Computed values

| formula | case | theory | remark | result |
|---|---|---|---|---|
| bare TiN(100) surface | C atom (bonded to 3 H and C; one of 2 alike) of intact adsorbed acetone, surface concentration Γ = 0.86 nm⁻² | PBEsol ΔSCF on r2SCAN+rVV10 geometries | not checked against measurements; the hole is probably overscreened in this small cell | core-level C 1s binding-energy shift (relative to C bonded to 3 H and C in gaseous acetone, after adding the adsorbate-free surface's work function) -3.41 eV |
| CHCHCHCHCHCHCHCH* + O* -> CHCHCHCHCHCHCCH* + OH* on Cu (111) | - | harmonic transition-state theory on RPBE//rev-vdW-DF2 | - | log10 of the forward rate constant in s⁻¹ (200 °C, per site at unit coverages) 1.8; log10 of the forward rate constant in s⁻¹ (300 °C, per site at unit coverages) 3.9; log10 of the forward rate constant in s⁻¹ (400 °C, per site at unit coverages) 5.3; log10 of the backward rate constant in s⁻¹ (300 °C, per site at unit coverages) 2.3 |
| α-cristobalite SiO₂(101) surface with 4.9 Si-CH₃ groups per nm² | C atom (in C4H12N2Sn, which has no bond to the surface; bonded to 3 H and N; one of 4 alike) of reacted Sn(NMe2)4 (split into C7H21N3Sn (with CH3 from the slab, with no bond to the surface) and C2H6N (on Si)), surface concentration Γ = 0.61 nm⁻² | r2SCAN on r2SCAN+rVV10 geometries | other products may be lower | Bader charge of C (ground state) 0.40 e; Bader charge of C (with the core hole, counting its charge) -0.75 e; adsorbate's gain of Bader electrons with the core hole (which overstates the charge transfer) 0.10; range of the initial-state C 1s shifts over the like atoms (highest less lowest) 0.16 eV |
| the gas-phase dissociative electron attachment e⁻ + SnMe3(tBu) → SnMe2(tBu)⁻ + CH3 | - | ωB97M-V//ωB97X-D3(BJ) | not checked against measurements | thermochemical threshold energy at 0 K 1.31 eV |
| aqueous-phase scission of the hafnium–oxygen bond in Hf(OH)₃-OHf(OH)₃ (a molecular model for HfO₂) by the OH⁻ ion | 3 more waters included explicitly, 1 mol dm⁻³ etchant, proceeds by hydrolysis | ωB97M-V/C-PCM//B3LYP-D4 | this method missed its lab check; the change with temperature is unreliable; the metal has fewer neighbors than in many solids, so may react far more easily than its film; the metal may hold too few waters; ωB97M-V's barriers on metals are below measured ones; forms with a further bridge, which can be much lower, were left out | log10 of the Eyring rate per bond in s⁻¹ (80 °C, 1 mol/L of etchant) 3.8 |
| gas-phase dissociative ionization e⁻ + Hf(NMe2)(OH) → Hf(NMe2) + OH⁺ + 2 e⁻ | - | B2GP-PLYP-D3(BJ)//ωB97X-D3(BJ) | not checked against measurements | thermochemical threshold energy at 0 K 18.61 eV |
| a-In–Ga–Zn–O with cation ratio In:Ga:Zn = 2:1:3 | Zn atom (bonded to 4 O; 3.82 Å from the defect) at an O vacancy holding one H (charge +1; as H on metal; the missing O was bonded to 1 In, 2 Ga and 1 Zn; nearest metals Ga at 1.8 Å, Zn at 2.0 Å, Ga at 2.3 Å, In at 2.6 Å and In at 3.3 Å) | LAK on r2SCAN geometries | such values missed their lab check; a learned potential made the glass | quadrupole coupling C_Q of ⁶⁷Zn -32.0 MHz |
| Sc single atom on pristine 1T-phase ZrS₂ monolayer, free-standing | at its final position after adsorption | r2SCAN+rVV10 | the spin state depends on the k-mesh | Hirshfeld moment of Sc 0.40 μB; net spin moment 3 μB |
| wurtzite AlN with B on 16.7% of the cation sites | (0001) film at -2% biaxial strain, one quasi-random Al40B8N48 cell | r2SCAN+rVV10 | not checked against measurements | lattice constant a 2.958 Å; lattice constant c 4.902 Å |
| the coincidence interface of Si-terminated NiSi2(111) with Ta-terminated WC-type TaN(0001) | matched at 7:12 surface cells, rotated by 10.9°, TaN strained by -1% and -1% | r2SCAN+rVV10 | not checked against measurements; an idealized interface | work of cleaving inside the NiSi2, leaving its interfacial layer attached 2.60 J/m² |
| Hf₀.₅Zr₀.₅O₂, tetragonal, S.G. P42/nmc, cation sites 3.12% Lu and 3.12% Ta | fully relaxed Hf₁₅Zr₁₅LuTaO₆₄ supercell, one special quasi-random structure | r2SCAN+rVV10 | this method missed its lab check | energy relative to the polar Pca21 phase 51.1 meV per formula unit |
| Hf₀.₅Zr₀.₅O₂ in the polar orthorhombic Pca2_1 structure with Al replacing 6.25% and Si replacing 3.12% of the cations, charge-balanced by vacancies on 1.56% of the O sites | fully relaxed, one Zr₁₅Hf₁₄Al₂SiO₆₃ SQS, lowest unconstrained polarization switching pathway found for 32 f.u. | r²SCAN | not checked against measurements; the polar phase is strongly distorted | switching barrier 16.6 meV per formula unit |
| a shorted capacitor of polar (Pca21) ZrO2 (001) between NiO2-ended LaNiO3(001) electrodes | 8 cation planes thick, cubic perovskite LaNiO3 strained to fit the film, abrupt single-domain model, polarization counted from cubic fluorite | PBEsol with a finer k-mesh on r2SCAN+rVV10 geometries | the same calculation in HSE06 missed its lab check; the electrode is strained by up to 5.7%; an electrode reconstructed; carriers spilled into the film in r2SCAN+rVV10, so barriers and fields reflect a pinned band edge, not the interface | electron barrier (interface that the polarization points away from) 3.82 eV; electron barrier (interface that the polarization points toward) 3.59 eV; hole barrier (interface that the polarization points away from) 0.04 eV; hole barrier (interface that the polarization points toward) 0.27 eV |
| cyclo[CH₂CH₂CH₂CH₂CH](ads) → cyclo[CH₂CH₂CH₂CHCH](ads) + H(ads) on the mixed Ru/Si-terminated (110) surface of CsCl-structured RuSi | - | r2SCAN+rVV10//rev-vdW-DF2 | the same calculation in rev-vdW-DF2 missed its lab check | activation barrier from the adsorbed reactant 0.59 eV |
| dissociative ionization of gaseous SbO₂F into SbO₂ + F⁺ + 2 e⁻ by electron impact | - | CCSD(T)//ωB97X-D3(BJ) | not checked against measurements | thermochemical threshold energy at 0 K 21.24 eV |
| a-In–Ga–Zn–O with cation ratio In:Ga:Zn = 1:3:6 | Zn atom (bonded to 4 O; 3.42 Å from the defect) at an O vacancy holding one H (charge +1; as H on metal; the missing O was bonded to 2 Ga and 2 Zn; nearest metals Ga at 1.9 Å, Zn at 2.1 Å, Zn at 2.5 Å, Ga at 3.0 Å and Zn at 3.1 Å) | r²SCAN | such values missed their lab check; a learned potential made the glass | quadrupole coupling C_Q of ⁶⁷Zn 21.4 MHz; field-gradient asymmetry η 0.88 |